DFT results

| Compound | Space group | Case | Method | Remark | ε(0) |
|---|---|---|---|---|---|
| NaLi2TaO4 | C2/m | - | DFT-r2SCAN | doubtful: two programs disagree under PBEsol | 39.2 |
| MgZnSeS | Pna21 | - | DFT-PBEsol | - | 8.3 |
| Ca3Zn3BiSb2H3 | R3 | - | DFT-PBEsol | - | 23.4 |
| CsKPdCl4 | Pmmm | +1.5% biaxial strain parallel to (001) | DFT-r2SCAN | - | 4.8 |
| Ge6S2Te3Se | Cm | - | DFT-r2SCAN | doubtful: it relaxed to a cell whose proportions differ from the given one's by over 8% | 51.2 |
| HfSiGe2O8 | Pmmm | - | DFT-PBEsol | - | 23.7 |
| CdBi2HfO6 | R3 | - | r²SCAN+D3(BJ)-ATM | - | 35.4 |
| Ga2Al2PAs3 | Fmm2 | +1.5% (001) biaxial strain, out-of-plane dimension fixed | DFT-r2SCAN | - | 11.8 |
| Cu3NbSe3Te | R3m | - | DFT-r2SCAN | - | 7.7 |
| Na2LiRhH6 | P-3m1 | - | DFT (LDA) | - | 6.8 |
| CdAl2SeTe3 | P1 | uniaxial strain ∥ [010]: +3%, transverse dimensions constant | DFT-r2SCAN | - | 9.5 |
| MgCN2 | R-3m | - | DFT-PBEsol | - | 8.5 |